Simulation summary

Crystal, Space group, Functional, Remark, Mixing energy relative to Cd3ZnS4 and Cd3HgS4 in the Cm structure [meV/atom]
Hg2ZnCd9S12, "Cm, No. 8", PBE, doubtful: it includes the strain energy of another functional's geometry, -2.519